compound  symmetry  method  calculated energy band gap [eV]
Cd2 Lu1 O6 Ta1  R3, no. 146  r2SCANh  3.86